First-principles data

an isolated pair of neutral Al and Pb atoms, lowest electronic state found, classical scattering by the repulsive part of the potential, by centre-of-mass energy | scalar-relativistic CCSD(T) (remark: not checked against measurements) | momentum-transfer cross section (at 100 eV): 4.21 Å² | momentum-transfer cross section (at 300 eV): 2.58 Å²
Ti–Zn pair (neutral atoms, isolated), lowest electronic state obtained, classical binary collision, repulsive part of the potential only, energy in the centre-of-mass frame | scalar-relativistic r²SCAN (remark: not checked against measurements) | momentum-transfer cross section (at 100 eV): 3.43 Å² | momentum-transfer cross section (at 300 eV): 2.03 Å² | momentum-transfer cross section (at 1000 eV): 1.05 Å² | momentum-transfer cross section (at 3000 eV): 0.544 Å²
Ne–Mg pair (neutral atoms, isolated), lowest electronic state obtained, classical binary collision, repulsive part of the potential only, energy in the centre-of-mass frame | scalar-relativistic PBE0 (remark: not checked against measurements) | momentum-transfer cross section (at 100 eV): 2.27 Å² | momentum-transfer cross section (at 300 eV): 1.15 Å² | momentum-transfer cross section (at 1000 eV): 0.464 Å² | momentum-transfer cross section (at 3000 eV): 0.185 Å²
Tc–Hf pair (neutral atoms, isolated), lowest electronic state obtained, classical binary collision, repulsive part of the potential only, energy in the centre-of-mass frame | scalar-relativistic r²SCAN (remark: not checked against measurements) | momentum-transfer cross section (at 100 eV): 4.57 Å² | momentum-transfer cross section (at 300 eV): 3.13 Å² | momentum-transfer cross section (at 1000 eV): 1.88 Å² | momentum-transfer cross section (at 3000 eV): 1.06 Å²
an isolated pair of neutral Si and Ca atoms, lowest electronic state found, classical scattering by the repulsive part of the potential, by centre-of-mass energy | scalar-relativistic r²SCAN (remark: not checked against measurements) | momentum-transfer cross section (at 100 eV): 3.34 Å² | momentum-transfer cross section (at 300 eV): 1.85 Å² | momentum-transfer cross section (at 1000 eV): 0.791 Å² | momentum-transfer cross section (at 3000 eV): 0.343 Å²
La–Lu pair (neutral atoms, isolated), lowest electronic state obtained, classical binary collision, repulsive part of the potential only, energy in the centre-of-mass frame | scalar-relativistic PBE0 (remark: not checked against measurements) | momentum-transfer cross section (at 100 eV): 5.62 Å² | momentum-transfer cross section (at 300 eV): 3.64 Å² | momentum-transfer cross section (at 1000 eV): 2.09 Å² | momentum-transfer cross section (at 3000 eV): 1.18 Å²
Hf–Pt pair (neutral atoms, isolated), lowest electronic state obtained, classical binary collision, repulsive part of the potential only, energy in the centre-of-mass frame | scalar-relativistic MP2 (remark: not checked against measurements; far from CCSD(T), as second order isn't enough) | momentum-transfer cross section (at 100 eV): 5.12 Å² | momentum-transfer cross section (at 300 eV): 3.52 Å²
an isolated pair of neutral C and Au atoms, lowest electronic state found, classical scattering by the repulsive part of the potential, by centre-of-mass energy | scalar-relativistic r²SCAN (remark: not checked against measurements) | momentum-transfer cross section (at 100 eV): 2.69 Å² | momentum-transfer cross section (at 300 eV): 1.65 Å² | momentum-transfer cross section (at 1000 eV): 0.840 Å² | momentum-transfer cross section (at 3000 eV): 0.391 Å²